transition-state theory on ωB97M-V//r²SCAN+rVV10 gives the ligand transfer O* + NbF5 → O-NbF4* + F*, which hands F to a top Si atom (originally bonded to 4 O) on amorphous SiO2 with 1.4 free OH per nm² (1.45 nm² cell) (remark: not checked against measurements; a lower path may exist; one patch of a glass that a learned potential made; the site is in a strained three-membered ring; the surface is metastable, as it has a lower form) a log10 of the rate of crossing the barrier in s⁻¹ (from the gas at 1 Torr, per free site, 250 °C) of -2.5, a log10 of the rate of crossing the barrier in s⁻¹ (from the gas at 1 Torr, per free site, 350 °C) of -2.3, a log10 of the rate constant of crossing the barrier in s⁻¹ (from the adsorbed state, 150 °C) of -3.4, a log10 of the rate constant of crossing the barrier in s⁻¹ (from the adsorbed state, 250 °C) of -0.6 and a log10 of the rate constant of crossing the barrier in s⁻¹ (from the adsorbed state, 350 °C) of 1.3.
harmonic transition-state theory on RPBE//rev-vdW-DF2 gives the elementary step Ir(CH2CHCH2)3* + H* → Ir(CH2CHCH2)2* + CH3CHCH2* on Al/Ir-terminated IrAl(110) (remark: only an estimate, as no saddle converged) a log10 of the forward rate constant in s⁻¹ (200 °C, per site at unit coverages) of 3.0, a log10 of the forward rate constant in s⁻¹ (300 °C, per site at unit coverages) of 4.8 and a log10 of the forward rate constant in s⁻¹ (400 °C, per site at unit coverages) of 6.0.